amorphous 72SiO2·28MgO was studied in HSE (remark: a learned potential made the glass), where its computed gap with tail states equals 5.561 eV.
amorphous 37Al2O3·63SiO2 was studied in HSE (remark: a learned potential made the glass), where its computed gap with tail states equals 5.615 eV.
amorphous 41.8Al2O3·31.2MgO·27SiO2 was studied in r²SCAN (remark: a learned potential made the glass), where its computed gap with tail states equals 4.064 eV.
a-Si0.68Y0.19La0.13O1.141N0.466 was studied in HSE (remark: a learned potential made the glass), where its computed gap with tail states equals 4.449 eV.
a-Al0.5Si0.5O1.273N0.318 was studied in HSE (remark: a learned potential made the glass), where its computed gap with tail states equals 4.675 eV.
a-Si0.36Al0.31La0.25Ta0.08O1.324N0.291 was studied in HSE (remark: a learned potential made the glass), where its computed gap with tail states equals 4.449 eV.
Within HSE, amorphous 47.7SiO2·38.6SrO·13.6Al2O3 (remark: a learned potential made the glass) is found to have a computed gap with tail states of 5.257 eV.
amorphous Si39Y38La23 oxynitride with 18% N was studied in HSE (remark: a learned potential made the glass), where its computed gap with tail states equals 4.253 eV.
Within HSE, a-Si0.69Sr0.31O1.01N0.454 (remark: a learned potential made the glass) is found to have a computed gap with tail states of 4.338 eV.
amorphous 46MgO·44SiO2·10TiO2 was studied in HSE (remark: a learned potential made the glass), where its computed gap with tail states equals 4.580 eV.
Within HSE, a-Si0.57Al0.43O0.968N0.545 (remark: a learned potential made the glass) is found to have a computed gap with tail states of 4.519 eV.
amorphous 54.3SrO·30.1SiO2·11.6Al2O3·4Y2O3 was studied in HSE (remark: a learned potential made the glass), where its computed gap with tail states equals 4.990 eV.
Within HSE, amorphous Si30Al28Y26Ta16 oxide (remark: a learned potential made the glass) is found to have a computed gap with tail states of 5.281 eV.
Within r²SCAN, amorphous 62.7SiO2·30.7La2O3·6.5TiO2 (remark: a learned potential made the glass) is found to have a computed gap with tail states of 3.958 eV.
amorphous 46.4La2O3·32.1Al2O3·21.4SiO2 was studied in HSE (remark: a learned potential made the glass), where its computed gap with tail states equals 5.249 eV.
Within HSE, amorphous 29.4La2O3·52.9SiO2·17.6Al2O3 (remark: a learned potential made the glass) is found to have a computed gap with tail states of 5.470 eV.
a-Si0.7Ta0.3O1.617N0.355 was studied in HSE (remark: a learned potential made the glass), where its computed gap with tail states equals 3.810 eV.
a-(SiO2)0.93(SrO)0.07 was studied in HSE (remark: a learned potential made the glass), where its computed gap with tail states equals 5.583 eV.
a-Si0.66Al0.22Y0.12O1.544N0.191 was studied in HSE (remark: a learned potential made the glass), where its computed gap with tail states equals 4.957 eV.
a-(SiO2)0.93(MgO)0.07 was studied in r²SCAN (remark: a learned potential made the glass), where its computed gap with tail states equals 4.931 eV.
amorphous 39.9Al2O3·49SiO2·11.2TiO2 was studied in HSE (remark: a learned potential made the glass), where its computed gap with tail states equals 4.810 eV.
amorphous Al52Si48 oxynitride with 38% N was studied in r²SCAN (remark: a learned potential made the glass), where its computed gap with tail states equals 3.332 eV.
Within HSE, amorphous 35.1La2O3·64.9SiO2 (remark: a learned potential made the glass) is found to have a computed gap with tail states of 5.816 eV.
amorphous 81.7SiO2·13.6Y2O3·4.7La2O3 was studied in HSE (remark: a learned potential made the glass), where its computed gap with tail states equals 5.735 eV.
a-Si0.93Ti0.07ON0.667 was studied in HSE (remark: a learned potential made the glass), where its computed gap with tail states equals 2.839 eV.
amorphous 63SiO2·28.1Al2O3·8.9Y2O3 was studied in HSE (remark: a learned potential made the glass), where its computed gap with tail states equals 5.778 eV.
amorphous Si53La47 oxynitride with 5% N was studied in r²SCAN (remark: a learned potential made the glass), where its computed gap with tail states equals 4.154 eV.
amorphous Si64Al28Ti8 oxynitride with 12% N was studied in HSE (remark: a learned potential made the glass), where its computed gap with tail states equals 3.583 eV.
Within HSE, amorphous 85.1SiO2·14.9La2O3 (remark: a learned potential made the glass) is found to have a computed gap with tail states of 5.843 eV.
Within HSE, amorphous 78.8SiO2·21.2Ta2O5 (remark: a learned potential made the glass) is found to have a computed gap with tail states of 5.296 eV.
Within HSE, a-Si0.48Sr0.29Ta0.23O1.07N0.503 (remark: a learned potential made the glass) is found to have a computed gap with tail states of 3.750 eV.
a-Si0.56Al0.44O0.909N0.581 was studied in r²SCAN (remark: a learned potential made the glass), where its computed gap with tail states equals 3.502 eV.